DFT results

| Compound | Space group | System | Functional | Electron affinity [eV] |
|---|---|---|---|---|
| PdPtS4 | P2/m, no. 10 | ultrathin sheet, number of layers: 1 | PBE+D3(BJ) | 5.16 |